With r2SCAN and r2SCAN+rVV10, we obtain for CaMg2SbAs (P3m1) a largest Pockels coefficient of 1.28 pm/V, a largest n3r of 32.6 pm/V and a largest n3r over the permittivity along the field of 2.07 pm/V.
Calculations on CaZn5 (P6/mmm) with r²SCAN yield a highest phonon frequency of 254 cm-1, a mean phonon frequency of 138 cm-1, a Debye temperature of the mean phonon frequency of 265 K, a widest phonon gap of 0 cm-1, a zero point energy of 25.7 meV/atom and an isochoric specific heat at 298 K of 0.391 J/(g K).
Calculations on holes in SrSc2O4 (Fd-3m) with r2SCAN with spin–orbit coupling yield a highest power factor over relaxation time (300 K) of 36 ×10¹⁰ W/(m K² s), a highest power factor over relaxation time (600 K) of 53 ×10¹⁰ W/(m K² s) and a highest power factor over relaxation time (900 K) of 54 ×10¹⁰ W/(m K² s).
Calculations on Ba3In2O5Se (P4/mmm) with r²SCAN yield a highest phonon frequency of 721 cm-1, a highest longitudinal phonon frequency at gamma of 721 cm-1, a mean phonon frequency of 220 cm-1, a Debye temperature of the mean phonon frequency of 422 K, a widest phonon gap of 42 cm-1 and a zero point energy of 40.9 meV/atom.
Calculations on Ba₂TiS₄ (Pnma, no. 62) with r2SCAN+rVV10 yield a vibrational free energy (50 K) of 33 meV/atom, a vibrational free energy (100 K) of 28 meV/atom, a vibrational free energy (200 K) of 5 meV/atom, a vibrational free energy (298 K) of -27 meV/atom, a vibrational free energy (600 K) of -169 meV/atom and a vibrational free energy (1000 K) of -416 meV/atom.
Calculations on CaFe₃(CO₃)₄ (R3, no. 146) with r2SCAN+U (remark: has imaginary modes) yield a most imaginary phonon frequency of -197 cm-1, a highest phonon frequency of 1588 cm-1 and a highest longitudinal phonon frequency at gamma of 1582 cm-1.
Calculations on free holes in La₃WN₅ (I4/mcm, no. 140) with HSE06 with spin–orbit coupling yield a highest power factor over relaxation time (300 K) of 30 ×10¹⁰ W/(m K² s), a highest power factor over relaxation time (600 K) of 69 ×10¹⁰ W/(m K² s) and a highest power factor over relaxation time (900 K) of 98 ×10¹⁰ W/(m K² s).
Calculations on In₂GeSe₄ (C2/m, no. 12) with r2SCAN+rVV10 (remark: has imaginary modes) yield a most imaginary phonon frequency of -44 cm-1, a highest phonon frequency of 211 cm-1 and a highest longitudinal phonon frequency at gamma of 209 cm-1.
Calculations on CaSnS₂F (P4/nmm, no. 129) with r2SCAN+rVV10 yield a vibrational free energy (50 K) of 37 meV/atom, a vibrational free energy (100 K) of 34 meV/atom, a vibrational free energy (200 K) of 18 meV/atom, a vibrational free energy (298 K) of -8 meV/atom, a vibrational free energy (600 K) of -129 meV/atom and a vibrational free energy (1000 K) of -349 meV/atom.
Calculations on CdZn2Te3 (Cc) with r2SCAN and r2SCAN+rVV10 yield a refractive indices for light polarised (at θ = 29° from z and φ = 180° from x) of 2.777, a refractive indices for light polarised (along b) of 2.790 and a refractive indices for light polarised (at θ = 61° from z and φ = 0° from x) of 2.790.
Calculations on NaSr₂PuO₆ (P2₁/c, no. 14) with r²SCAN yield a highest phonon frequency of 705 cm-1, a mean phonon frequency of 290 cm-1, a Debye temperature of the mean phonon frequency of 555 K, a widest phonon gap of 31 cm-1, a zero point energy of 53.8 meV/atom and an isochoric specific heat at 298 K of 0.383 J/(g K).
Calculations on Sr₂FeGaO₅ (Cmc2₁, no. 36) with r2SCAN+U yield a highest phonon frequency of 695 cm-1, a highest longitudinal phonon frequency at gamma of 693 cm-1, a mean phonon frequency of 307 cm-1, a Debye temperature of the mean phonon frequency of 588 K, a widest phonon gap of 0 cm-1 and a zero point energy of 57.0 meV/atom.